[ωB97X-D3(BJ)] gaseous NbCl4(OSiMe3)⁺, doublet, cation of: tetrachloro(trimethylsiloxo)niobium: Hirshfeld partial charge on niobium = 0.85 e, minimum Hirshfeld charge on a single Cl atom = -0.06 e, most positive Hirshfeld charge on a single Cl atom = 0.04 e, sum of Hirshfeld atomic charges over the OSi(CH3)3 ligand = 0.19 e, net Hirshfeld spin population at the Nb site = 0.01, lowest Hirshfeld atomic spin density among the Cl atoms = 0.00